Simulation summary

* gas-phase dissociation ZnH(SiMe3) → ZnH + SiMe3: PBE0-D3(BJ)//ωB97X-D3(BJ) (remark: not checked against measurements) bond dissociation energy at 0 K 2.75 eV
* B₂(OH)₄ → HOB(OH)B(O)OH + H (gas phase), parent molecule: tetrahydroxydiboron: PBE0-D3(BJ)//ωB97X-D3(BJ) (remark: not checked against measurements) bond dissociation energy at 0 K 4.33 eV
* Si(SiH₃)Cl₂ → Si(SiH₃)Cl + Cl (gas phase): ωB97M-V//ωB97X-D3(BJ) (remark: not checked against measurements) bond dissociation energy at 0 K 3.48 eV
* the gas-phase dissociation LaCp → La + Cp: CCSD(T)//ωB97X-D3(BJ) (remark: not checked against measurements; a ground state's spin is unsure; spin-contaminated; an atom's spin-orbit lowering may be too small) bond dissociation energy at 0 K 4.10 eV
* gas-phase dissociation Mg(iPr)Cl → MgCl + iPr: PBE0-D3(BJ)//ωB97X-D3(BJ) (remark: not checked against measurements) bond dissociation energy at 0 K 1.98 eV
* SiH₃(SH)(g) dissociating to SiH₃(g) and SH(g): B2GP-PLYP-D3(BJ)//ωB97X-D3(BJ) (remark: not checked against measurements) bond dissociation energy at 0 K 3.66 eV
* CClBr₃ → CBr₃ + Cl (gas phase): B2GP-PLYP-D3(BJ)//ωB97X-D3(BJ) (remark: not checked against measurements) bond dissociation energy at 0 K 2.84 eV
* gas-phase dissociation Si(nBu)Cl2 → SiCl2 + nBu: PBE0-D3(BJ)//ωB97X-D3(BJ) (remark: not checked against measurements) bond dissociation energy at 0 K 2.05 eV